Calculated properties

* amorphous InGaZnO4 cooled from the melt at 3 K/ps, Zn atom (bonded to 4 O; 3.80 Å from the defect) at an O vacancy holding one H (charge +1; as H on metal; the missing O was bonded to 2 In and 1 Zn; nearest metals Zn at 1.8 Å, In at 2.1 Å, In at 2.1 Å, Ga at 3.3 Å and Zn at 3.5 Å): r²SCAN (remark: not checked against measurements; a learned potential made the glass; without the cell's charged background, about 0.2 eV higher per unit of positive charge; with the core hole its sign may differ) initial-state ΔBE(Zn 1s) vs. the Zn mean in the defect-free film 0.24 eV, change in the atom's initial-state Zn 1s binding energy on introducing the defect 0.15 eV